Calculated properties

crystal; symmetry; system; method; remark; result
MnUO4(CO3); P2, monoclinic; -; r2SCAN+rVV10; -; average volume per atom 13 Å³ per atom
SrGa2Se4; Cc, monoclinic; -; r2SCAN+D3; -; average volume per atom 27 Å³ per atom
Na3Ni3PtO8; C2/m, monoclinic; -; r2SCAN+U; -; "D_calc 5.81 g cm⁻³; signed distance to the hull of all other phases (positive above) 12 meV atom⁻¹"
Cs2PtBi2; Cmmm, orthorhombic; -; PBE; -; "D_calc 6.88 g cm⁻³; signed distance to the hull of all other phases (positive above) 38 meV atom⁻¹; cohesion energy 2.75 eV atom⁻¹; density of states at the Fermi energy 1.00 per eV per atom"
CoNi3Al2; P-3m1, trigonal; -; r2SCAN; -; "G 66 GPa; Young's modulus E 176 GPa"
La3Au4Si4; Immm, orthorhombic; -; r2SCAN; -; heat of formation -0.7 eV atom⁻¹
NaWN2; I-42d, tetragonal; non-spin-polarized; r2SCAN; -; heat of formation -0.5 eV atom⁻¹
VFe4B8; Immm, orthorhombic; -; r2SCAN; -; heat of formation -0.2 eV atom⁻¹
Cs2Cd3Se4; Ibam, orthorhombic; -; HSE06; -; magnetization M 0.0 μB/atom
MnRh2TiTe2; I-42d, tetragonal; -; r2SCAN; -; average volume per atom 19 Å³ per atom
Ra2GaTaO6; Fm-3m, cubic; -; r2SCAN; -; average volume per atom 14 Å³ per atom
MoMnP; Pnma; -; r2SCAN; -; heat of formation -0.5 eV atom⁻¹
Li2CuSb; F-43m, cubic; -; HSE06 with spin-orbit coupling; -; "HSE06 direct–fundamental gap difference including SOC 0.92 eV; spin–orbit lowering of the HSE06 gap E_g 0.20 eV"
NaCu4S4; P-3m1; -; r2SCAN+rVV10; the magnetic order is undecided; magnetization M 0.0 μB/atom
CsCrBr3; P2_1/c, monoclinic; -; r2SCAN+rVV10; -; "maximum local magnetic moment 3.52 μ_B; volume magnetization μ_0M 0.00 T; min(E_non-FM) − E_FM -2 meV per magnetic atom"
PbGeF6; R-3m, rhombohedral; -; PBE; -; average volume per atom 14 Å³ per atom